With r²SCAN, we obtain for trigonal Ba3Bi2WO9 (P-3c1) a distance to the next valence band of 0.08 eV.
With r²SCAN, we obtain for tetragonal CaY4Al5 (P4/mmm) an electrons per atom (filled shells, Y 4d) of 2.2, a band centre from the Fermi level (filled shells, Y 4d) of -2.12 eV, an electrons per atom (filled shells, Al 3p) of 2.3 and a band centre from the Fermi level (filled shells, Al 3p) of -2.07 eV.